Simulation summary

## Ru(0001)-p(2×2)-O (θ = 1/4, hcp sites), surface Ru atom (bonded to H and 9 Ru; 1.2 Å below the adsorbate-free surface's top heavy atom) beside intact adsorbed Pt(MeCp)Me3, 0.99 nm⁻² coverage
r²SCAN+rVV10 results
remark: partly dissociated, with a bond stretched by over 18%
bond length Ru-H: 1.92 Å
shortest bond length Ru-Ru: 2.56 Å
longest bond length Ru-Ru: 2.71 Å